First-principles data

Within r2SCAN, GeSi (P-6m2, No. 187) is found to have an average partial charge on germanium by Bader partitioning of -0.27 e and an average partial charge on silicon by Bader partitioning of 0.27 e.

Within r2SCAN, Nb$_3$Ir$_4$Ga (P4/mmm, No. 123) is found to have an average partial charge on niobium by Bader partitioning of 1.27 e, an average partial charge on iridium by Bader partitioning of -1.15 e and an average partial charge on gallium by Bader partitioning of 0.80 e.

SrPd4Bi2 (P42/mnm) was studied in r2SCAN, where its average partial charge on strontium by Bader partitioning equals 1.38 e, its average partial charge on palladium by Bader partitioning equals -0.34 e and its average partial charge on bismuth by Bader partitioning equals -0.02 e.

C$_{13}$H$_{10}$ClNO (P2$_1$, No. 4) was studied in r2SCAN+rVV10, where its average partial charge on carbon by Bader partitioning equals 0.13 e, its average partial charge on hydrogen by Bader partitioning equals 0.12 e, its average partial charge on oxygen by Bader partitioning equals -1.27 e, its average partial charge on nitrogen by Bader partitioning equals -1.36 e and its average partial charge on chlorine by Bader partitioning equals -0.27 e.

Within r2SCAN, KNaSO$_4$ (P3m1, No. 156) is found to have an average partial charge on potassium by Bader partitioning of 0.88 e, an average partial charge on sodium by Bader partitioning of 0.91 e, an average partial charge on sulfur by Bader partitioning of 4.07 e and an average partial charge on oxygen by Bader partitioning of -1.47 e.

Y5PtCu2 (I4/mcm) was studied in r2SCAN, where its average partial charge on yttrium by Bader partitioning equals 1.35 e, its average partial charge on platinum by Bader partitioning equals -3.16 e and its average partial charge on copper by Bader partitioning equals -1.79 e.

Within r2SCAN, RaPtCm$_2$O$_5$ (P4/mbm, No. 127) is found to have an average partial charge on radium by Bader partitioning of 1.58 e, an average partial charge on platinum by Bader partitioning of 0.69 e, an average QTAIM charge on Cm of 2.06 e and an average partial charge on oxygen by Bader partitioning of -1.28 e.

Zr$_4$Ru$_5$In (P4/mmm, No. 123) was studied in r2SCAN, where its average partial charge on zirconium by Bader partitioning equals 1.58 e, its average partial charge on ruthenium by Bader partitioning equals -1.35 e and its average partial charge on indium by Bader partitioning equals 0.45 e.